First-principles data

(OH + H)/Si(100)-(2×1) (one pair per dimer, all OH on one side of the row), O atom (in COS; bonded to C, and to Si of the surface) of reacted COS (inserted into a surface Si-Si bond), coverage 0.85 × 10¹⁴ cm⁻² by PBEsol ΔSCF on r2SCAN+rVV10 geometries (remark: its lab check passed, but had no case like this; the surface is metastable, as it has a lower form; other products may be lower) => O 1s core-level binding energy (CLBE, from the surface's pre-adsorption vacuum level, aligned to one measured peak) 536.75 eV
fluorinated bixbyite In$_{2}$O$_{3}$(111) surface (3.4 bridging F/nm²), surface O atom (bonded to H and 3 In; 0.8 Å below the adsorbate-free surface's top heavy atom) beside reacted HCOOH (split into CHO2 (on In) and H (on O)), coverage 0.56 × 10¹⁴ cm⁻² by PBEsol ΔSCF on r2SCAN+rVV10 geometries (remark: its lab check passed, but had no case like this; other products may be lower) => O 1s core-level binding energy (CLBE, from the surface's pre-adsorption vacuum level, aligned to one measured peak) 537.98 eV, O 1s binding energy shift relative to the substrate peak 2.39 eV
bare TiN(100), O atom (bonded to C and Si, and to Ti of the surface; O-C 1.42 Å, O-Si 1.78 Å, O-surface Ti 2.10 Å; one of 2 alike) of intact adsorbed Si(OEt)4, coverage 0.86 per nm² by RPBE ΔSCF on r2SCAN+rVV10 geometries (remark: its lab check passed, but had no case like this; the hole is probably overscreened in this small cell) => BE(O 1s) relative to the Fermi edge with single-line experimental calibration 532.75 eV
hydroxylated monoclinic ZrO$_{2}$($\bar{1}$11) surface (4.5 bridging OH/nm²), surface O atom (bonded to 3 Zr, and to Hf of the adsorbate; 1.0 Å below the adsorbate-free surface's top heavy atom; one of 2 alike) beside the adsorbed product of the step O-H* + O-Hf(NEtMe)3* → (O)2Hf(NEtMe)2* + HNEtMe (earlier: Hf(NEtMe)4 binds at O-H and loses NEtMe as HNEtMe), coverage 0.75 × 10¹⁴ cm⁻² by r2SCAN ΔSCF on r2SCAN+rVV10 geometries (remark: its lab check passed, but had no case like this; the product may have lower forms) => O 1s core-level binding energy (CLBE, from the surface's pre-adsorption vacuum level, aligned to one measured peak) 534.26 eV, O 1s binding energy shift relative to the substrate peak -0.40 eV, initial-state O 1s chemical shift referenced to the substrate signal -0.28 eV, screening component of the substrate-referenced oxygen 1s binding-energy shift -0.12 eV
hydroxylated α-Al$_{2}$O$_{3}$(0001) (15.3 bridging OH/nm²), O atom (in C4H10AlO4; bonded to C and Al; accepting 2 H bonds from O) of the adsorbed product of the step O-AlMe(OiPr)* + O3 → O-AlMe(OCMe2-OOOH)* (earlier: AlMe2(OiPr) monomer binds at O-H and loses Me as CH4), coverage 0.73 × 10¹⁴ cm⁻² by r2SCAN ΔSCF on r2SCAN+rVV10 geometries (remark: its lab check passed, but had no case like this; the product may have lower forms) => O 1s core-level binding energy (CLBE, from the surface's pre-adsorption vacuum level, aligned to one measured peak) 535.30 eV, O 1s binding energy shift relative to the substrate peak 1.06 eV, initial-state O 1s chemical shift referenced to the substrate signal 0.69 eV, screening component of the substrate-referenced oxygen 1s binding-energy shift 0.37 eV
rutile SnO$_{2}$(110) hydroxylated to 4.7 terminal OH and 4.7 bridging OH per nm², surface O atom (bonded to H and Sn, and to Ga of the adsorbate; donating an H bond to O; 0.1 Å above the adsorbate-free surface's top heavy atom) beside the adsorbed product of the step O-H* + GaMe3 → O-GaMe2* + CH4, coverage 0.78 × 10¹⁴ cm⁻² by r2SCAN ΔSCF on r2SCAN+rVV10 geometries (remark: its lab check passed, but had no case like this; the product may have lower forms) => O 1s core-level binding energy (CLBE, from the surface's pre-adsorption vacuum level, aligned to one measured peak) 537.27 eV, O 1s binding energy shift relative to the substrate peak 1.26 eV, initial-state O 1s chemical shift referenced to the substrate signal 0.30 eV, screening component of the substrate-referenced oxygen 1s binding-energy shift 0.96 eV
a-InGaZnO$_{4}$ functionalized with OH at 6.9 groups/nm², surface O atom (bonded to H and Ga, and to Ga of the adsorbate; donating an H bond to O; 1.7 Å below the adsorbate-free surface's top heavy atom) beside the adsorbed product of the step O-Ga(NMe2)2* + H2O → O-Ga(NMe2)(OH)* + HNMe2 (earlier: Ga(NMe2)3 monomer binds at O-H and loses NMe2 as HNMe2), coverage 0.86 × 10¹⁴ cm⁻² by PBEsol ΔSCF on r2SCAN+rVV10 geometries (remark: its lab check passed, but had no case like this; one small patch, and a learned potential made the glass; the surface is metastable, as it has a lower form; the product may have lower forms) => O 1s core-level binding energy (CLBE, from the surface's pre-adsorption vacuum level, aligned to one measured peak) 536.15 eV, O 1s binding energy shift relative to the substrate peak 1.50 eV
clean m-HfO$_{2}$(001), surface O atom (bonded to 4 Hf; 2.8 Å below the adsorbate-free surface's top heavy atom) beside intact adsorbed CHF3, coverage 0.95 × 10¹⁴ cm⁻² by HSE06 ΔSCF on r2SCAN+rVV10 geometries (remark: its lab check passed, but had no case like this; the surface is metastable, as it has a lower form; a bond of the surface opens) => O 1s core-level binding energy (CLBE, from the surface's pre-adsorption vacuum level, aligned to one measured peak) 536.08 eV, O 1s binding energy shift relative to the substrate peak 0.03 eV
hydroxylated anatase TiO$_{2}$(001) surface (4.7 terminal OH/nm²), surface O atom (bonded to Ti, and to Ti of the adsorbate; accepting an H bond from O; level with the adsorbate-free surface's top heavy atom; one of 2 alike) beside the adsorbed product of the step O-H* + O-Ti(C5Me5)(OMe)2* → (O)2Ti(C5Me5)(OMe)* + MeOH (earlier: Ti(C5Me5)(OMe)3 binds at O-H and loses OMe as MeOH), coverage 0.78 × 10¹⁴ cm⁻² by r2SCAN ΔSCF on r2SCAN+rVV10 geometries (remark: its lab check passed, but had no case like this; the real surface's full reconstruction is left out; the product may have lower forms) => O 1s core-level binding energy (CLBE, from the surface's pre-adsorption vacuum level, aligned to one measured peak) 535.68 eV, O 1s binding energy shift relative to the substrate peak 0.03 eV, initial-state O 1s chemical shift referenced to the substrate signal -0.18 eV, screening component of the substrate-referenced oxygen 1s binding-energy shift 0.21 eV
hydroxylated α-cristobalite SiO$_{2}$(101) (single silanols, 4.9 OH/nm²), surface O atom (bonded to H and Si, and to La of the adsorbate; 0.2 Å below the adsorbate-free surface's top heavy atom) beside the adsorbed product of the step O-La(C5H5)2* + O3 → O-La(C5H5)(C5H5O3)* (earlier: LaCp3 binds at O-H and loses Cp as CpH), coverage 0.61 × 10¹⁴ cm⁻² by HSE06 ΔSCF on r2SCAN+rVV10 geometries (remark: its lab check passed, but had no case like this; the product may have lower forms) => O 1s core-level binding energy (CLBE, from the surface's pre-adsorption vacuum level, aligned to one measured peak) 537.93 eV, O 1s binding energy shift relative to the substrate peak -0.02 eV
β-Si$_{3}$N$_{4}$(0001) slab terminated by 6.0 OH and 6.0 NH per square nanometer of surface, surface O atom (bonded to Si; accepting 3 H bonds from N; level with the adsorbate-free surface's top heavy atom) beside reacted Ta(NMe2)5 (turned into C10H31N5Ta (with H from the slab, with no bond to the surface)), coverage 0.67 × 10¹⁴ cm⁻² by PBEsol ΔSCF on r2SCAN+rVV10 geometries (remark: its lab check passed, but had no case like this; the surface is metastable, as it has a lower form; other products may be lower) => O 1s core-level binding energy (CLBE, from the surface's pre-adsorption vacuum level, aligned to one measured peak) 535.16 eV
ZnO(0001) (wurtzite, hydroxylated, 5.6 bridging OH/nm²), surface O atom (bonded to H and Zn, and to O of the adsorbate; donating an H bond to O; 0.5 Å above the adsorbate-free surface's top heavy atom) beside adsorbed atomic O, coverage 0.92 × 10¹⁴ cm⁻² by PBEsol ΔSCF on r2SCAN+rVV10 geometries (remark: the slab has an unscreened polarization field; the slab's own field lowers the top's lines by roughly 0.2 eV against the substrate's; a bond of the surface opens; less sure, as electrons probably drifted into a level that the hole pulls down) => O 1s core-level binding energy (CLBE, from the surface's pre-adsorption vacuum level, aligned to one measured peak) 535.81 eV, O 1s binding energy shift relative to the substrate peak 2.28 eV
hydroxyl-covered hexagonal La$_{2}$O$_{3}$(0001) bearing 10.0 OH groups per square nanometer, surface O atom (bonded to 3 La, and to Al of the adsorbate; 0.3 Å below the adsorbate-free surface's top heavy atom) beside the adsorbed product of the step O-H* + AlMe3 → O-AlMe2* + CH4, coverage 0.83 × 10¹⁴ cm⁻² by PBEsol ΔSCF on r2SCAN+rVV10 geometries (remark: its lab check passed, but had no case like this; one of several forms of this termination; the surface is metastable, as it has a lower form; the product may have lower forms; a little less sure, as it converged slowly) => O 1s core-level binding energy (CLBE, from the surface's pre-adsorption vacuum level, aligned to one measured peak) 532.74 eV
a-Ta$_{2}$O$_{5}$ functionalized with OH at 4.7 groups/nm², surface O atom (bonded to 2 Ta; 1.9 Å below the adsorbate-free surface's top heavy atom) beside the adsorbed product of the step O-H* + O-AlMe(OiPr)* → (O)2Al(OiPr)* + CH4 (earlier: AlMe2(OiPr) monomer binds at O-H and loses Me as CH4), coverage 0.79 × 10¹⁴ cm⁻² by PBEsol ΔSCF on r2SCAN+rVV10 geometries (remark: its lab check passed, but had no case like this; one small patch, and a learned potential made the glass; the surface is metastable, as it has a lower form; the product may have lower forms) => O 1s core-level binding energy (CLBE, from the surface's pre-adsorption vacuum level, aligned to one measured peak) 534.79 eV, O 1s binding energy shift relative to the substrate peak -0.55 eV
amorphous HfO$_{2}$ capacitor with Ti$_{3}$AlC(001) electrodes, O atom (bonded to 1 Ti at 2.04 Å and 2 Hf at 2.04 to 2.08 Å; 2.4 Å from the defect's centre; 2.2 Å into the amorphous HfO2 from the electrode's outer plane) at interstitial H (0.9 Å outside the electrode's outer plane) in a stack by PBEsol ΔSCF on r2SCAN geometries (remark: atoms' shifts narrowly missed their lab check; one small model of the interface; the stack's own moments are left out; the oxide's binding energies are probably too high) => O 1s XPS peak position in binding energy (E$_{F}$ = 0, calibrated to one measured peak) 531.13 eV
bare, unpassivated (10$\bar{1}$0) GaN, O atom (bonded to C; one of 5 alike) of intact adsorbed Mo(CO)6, coverage 1.01 × 10¹⁴ cm⁻² by PBEsol ΔSCF on r2SCAN+rVV10 geometries (remark: its lab check passed, but had no case like this) => O 1s core-level binding energy (CLBE, from the surface's pre-adsorption vacuum level, aligned to one measured peak) 538.53 eV